Formula; Case; Method; Remark; Work function with the adsorbate [eV]
TiSi2(001) (Strukturbericht C54, clean surface); reacted SiMeCl3 (split into CH3Cl2Si (on Si and Ti) and Cl (on Ti)), coverage 0.64 × 10¹⁴ cm⁻²; r²SCAN on r²SCAN+rVV10 geometries; "the thin slab distorts; the surface is metastable, as it has a lower form; other products may be lower"; 3.80